Computed values

Within LDA, Pd4AuAgSn4 (space group No. 6) (+3% shear strain between [100] and [010]) is found to have a density of states within about 0.2 eV of the Fermi level of 0.343 states/eV per atom, an energy relative to the unstrained cell of 1.004 meV/atom and a shear stress of 0.598 GPa.
Within PET-OMAD-S (machine-learned potential), InGaSb2 (space group No. 8) (-1.2% biaxial strain in the (100) plane) is found to have an energy relative to the unstrained cell of 2.710 meV/atom and a mean in-plane stress, positive in tension of -1.158 GPa.